[DFT (PBEsol)] tetragonal CrRh (space group P4/mmm): volume = 12.4 Å^3/atom
[SevenNet-0 (machine-learned potential)] tetragonal In2CO (space group I-42d): lowest ω_opt(Γ) (< 0 if imaginary) = 89.98 cm-1
[HSE06 hybrid DFT] monoclinic LaPbO2Cl (space group P21/m): calculated band gap = 4.24 eV
[mTASK] SrSnHgO2Br2 (space group Cm): electron band mass = 1.13 m0
[DFT (PBEsol)] rhombohedral NiMn (space group R-3m): N(E) within ~0.2 eV of EF = 1.614 states/eV per atom, average electron speed at the Fermi level = 2.280 10⁵ m/s, spin polarization ratio near the Fermi energy = -11.29 %, maximum site-projected spin moment = 0.212 μ_B
[HSE06 hybrid DFT] 2H-WTe2 (space group P63/mmc): calculated smallest direct gap = 1.337 eV
[r2SCAN meta-GGA] half-Heusler ZrPtSn: E_form = -1.16 eV per atom
[MACE-MPA-0 (machine-learned potential)] orthorhombic Ba4BiAsO8 (space group Cmmm), -0.75% [100] uniaxial strain: lowest ω_opt(Γ) (< 0 if imaginary) = -50.00 cm-1
[DFT (PBEsol)] Co4AsP3SeS3 (space group R3) (remark: doubtful): electron band mass = 2.74 m0
[DFT (PBEsol)] Y6CN2O3 (space group C2/m): longitudinal wave speed cL in a polycrystal = 7.114 km s⁻¹, polycrystalline shear wave velocity = 4.274 km s⁻¹, Debye temperature ΘD from the average sound velocity = 581.6 K
[DFT (PBEsol)] YScCuNi (space group F-43m), on the lattice of YScIrNi: magnetic moment per atom = 0.00 μB per atom
[SevenNet-l3i5 (machine-learned potential)] monoclinic ordered InGaS2.5Se0.5 (space group C2) (remark: without LO-TO splitting): highest optical phonon frequency at Γ = 318 cm-1
[PET-OMat-S (machine-learned potential)] tetragonal ordered Hf0.25Zr0.5Ti0.25O2 (space group P-42m), (100) biaxial strain, ε = +0.5%: energy relative to the unstrained structure = 0.691 meV/atom, mean in-plane normal stress in the tension-positive convention = 1.968 GPa
[SevenNet-0 (machine-learned potential)] SnSi3Ge6 (space group Cm): lowest ω_opt(Γ) (< 0 if imaginary) = 59.23 cm-1
[r2SCAN meta-GGA] Cd3Hg2SeTe4 (space group R3m), -2.4% biaxial strain in the (10-10) plane: c-axis length = 54.68 angstrom, D_calc = 6.635 g/cm^3, nearest-neighbor distance averaged over all atoms = 2.768 angstrom, minimum distance from Cd to its nearest neighbors = 2.713 angstrom, longest Cd bond length in the first coordination shell = 2.820 angstrom, (10-10) out-of-plane strain = 2.503 %
[DD-r²SCANH] YSH (space group P-6m2), -0.8% biaxial strain in the (11-20) plane: calculated band gap = 2.78 eV
[r2SCAN meta-GGA] rhombohedral ordered Rb0.8K0.2H (space group R-3m): volume = 26.1 Å^3/atom
[r²SCAN-L] hexagonal CuScSn (space group P63mc): volume = 19.3 Å^3/atom
[SevenNet-0 (machine-learned potential)] cubic ordered PdIn0.5Al0.5 (space group Fm-3m): C11 = 137.7 GPa, C12 = 129.2 GPa, C44 = -16.58 GPa
[DFT (PBEsol)] triclinic InGa5P4As2 (space group P1): longitudinal wave speed cL in a polycrystal = 5.391 km s⁻¹, polycrystalline shear wave velocity = 3.107 km s⁻¹, Debye temperature ΘD from the average sound velocity = 368.0 K
[HSE06 hybrid DFT] monoclinic CrW2 (space group C2/m): E_form = 0.41 eV per atom
[PET-OMat-S (machine-learned potential)] tetragonal Pd4PtAg4 (space group I4/mmm): volume = 16.3 Å^3/atom
[r2SCAN meta-GGA] tetragonal Sr2OTe (space group P4/nmm), keeping the Ba2OTe lattice: nearest-neighbor distance averaged over all atoms = 2.749 angstrom, average distance from the Sr site to its first coordination shell = 2.599 angstrom
[DFT (PBEsol)] Hf5BN4 (space group I4/m), at 1.5 GPa: lowest ω_opt(Γ) (< 0 if imaginary) = 128.9 cm-1
[HSEsol] rhombohedral MgS (space group R3m): calculated band gap = 4.39 eV
[MACE-MPA-0 (machine-learned potential)] Ca4Al3GaAs4O4 (space group P1): lowest ω_opt(Γ) (< 0 if imaginary) = 45.02 cm-1
[r²SCAN+D3(BJ)] rhombohedral VS2 (space group R3m): N(E) within ~0.2 eV of EF = 0.239 states/eV per atom, average electron speed at the Fermi level = 1.441 10⁵ m/s, spin polarization ratio near the Fermi energy = -72.56 %, maximum site-projected spin moment = 0.956 μ_B
[TM] rhombohedral SnB2TiS6 (space group R-3), (0001) biaxial strain, ε = +1%: energy relative to the unstrained structure = 1.350 meV/atom, mean in-plane normal stress in the tension-positive convention = 1.120 GPa
[HSE06 hybrid DFT] rhombohedral K2PbGeBr6 (space group R3), at a pressure of 1.5 GPa: volume = 33.7 Å^3/atom
[EAM (force field)] rhombohedral Ta2CoAl3 (space group R-3m) (remark: doubtful: it relaxed to a cell whose proportions differ from the given one's by over 8%): lowest ω_opt(Γ) (< 0 if imaginary) = -48.91 cm-1
[MACE-MPA-0 (machine-learned potential)] trigonal ordered Hg0.25Zn0.75S0.25Se0.75 (space group P3m1) (remark: without LO-TO splitting): highest optical phonon frequency at Γ = 292 cm-1
[HISS+SOC] tetragonal HfAl2Si (space group I4/mmm): N(E) within ~0.2 eV of EF = 0.295 states/eV per atom, average electron speed at the Fermi level = 7.251 10⁵ m/s